Computed values

1. gas-phase dissociation PH2(NMe2)⁺ → PH2⁺ + NMe2: ωB97M-V//ωB97X-D3(BJ) (remark: not checked against measurements) dissociation energy at 0 K 4.67 eV
2. gas-phase dissociation Ta(NEt)Br3⁻ → Ta(NEt)Br2⁻ + Br: ωB97M-V//ωB97X-D3(BJ) (remark: not checked against measurements; a ground state's spin is unsure; spin-contaminated) dissociation energy at 0 K 4.07 eV
3. breakup of the free negative ion OsO2Cl2⁻ into OsO2Cl⁻ and Cl fragments: ωB97M-V//ωB97X-D3(BJ) (remark: not checked against measurements) dissociation energy at 0 K 2.52 eV
4. gas-phase dissociation WO2(NMe2)2⁺ → WO(NMe2)2⁺ + O: ωB97M-V//ωB97X-D3(BJ) (remark: not checked against measurements) dissociation energy at 0 K 5.26 eV
5. gas-phase dissociation HfCl4(PMe3)⁺ → HfCl4 + PMe3⁺: ωB97M-V//ωB97X-D3(BJ) (remark: not checked against measurements) dissociation energy at 0 K 0.36 eV
6. the gas-phase dissociation In(allyl)Me⁻ → In(allyl) + CH3⁻: ωB97M-V//ωB97X-D3(BJ) (remark: not checked against measurements; a structure keeps a stray imaginary mode) dissociation energy at 0 K 2.41 eV
7. splitting of the free CdH⁺ molecular ion into a singly charged cadmium cation and a neutral hydrogen atom: ωB97M-V//ωB97X-D3(BJ) (remark: not checked against measurements) dissociation energy at 0 K 2.13 eV
8. the gas-phase dissociation Fe(chd)(CO)2⁻ → Fe(chd)(CO)⁻ + CO, chd: 1,3-cyclohexadiene: ωB97M-V//ωB97X-D3(BJ) (remark: not checked against measurements; the double hybrid and the other functionals disagree) dissociation energy at 0 K 1.83 eV
9. dissociation of gas-phase SnHF⁺ into SnH⁺ and F: ωB97M-V//ωB97X-D3(BJ) (remark: not checked against measurements) dissociation energy at 0 K 2.82 eV
10. gas-phase dissociation BMe2(NMe2)⁺ → BMe(NMe2) + CH3⁺: ωB97M-V//ωB97X-D3(BJ) (remark: not checked against measurements) dissociation energy at 0 K 5.77 eV
11. gas-phase dissociation SeH(NEtMe)⁻ (in loosely held pieces) → SeH + NEtMe⁻: ωB97M-V//ωB97X-D3(BJ) (remark: not checked against measurements) dissociation energy at 0 K 1.88 eV
12. gas-phase dissociation SiI(OMe)2⁺ → SiI(OMe) + OCH3⁺ (rearranged): ωB97M-V//ωB97X-D3(BJ) (remark: not checked against measurements) dissociation energy at 0 K 3.47 eV
13. gas-phase dissociation SiEtCl2⁺ → SiEtCl + Cl⁺: ωB97M-V//ωB97X-D3(BJ) (remark: not checked against measurements) dissociation energy at 0 K 9.24 eV
14. dissociation of gas-phase ZrCl2(NH2)⁺ into ZrCl(NH2)⁺ and Cl: ωB97M-V//ωB97X-D3(BJ) (remark: not checked against measurements) dissociation energy at 0 K 4.81 eV
15. gas-phase dissociation GeH3(NEtMe)⁺ → GeH3 + NEtMe⁺ (rearranged): ωB97M-V//ωB97X-D3(BJ) (remark: not checked against measurements) dissociation energy at 0 K 0.52 eV
16. gas-phase dissociation Te(iPr)2⁻ (in loosely held pieces) → Te(iPr) + iPr⁻: ωB97M-V//ωB97X-D3(BJ) (remark: not checked against measurements; a structure keeps a stray imaginary mode; the ion is at best metastable) dissociation energy at 0 K 2.22 eV